Calculated properties

Within r²SCAN+rVV10, AlIn₃TeSe₅ in Pm is found to have a formation energy per atom of -0.66 eV atom⁻¹.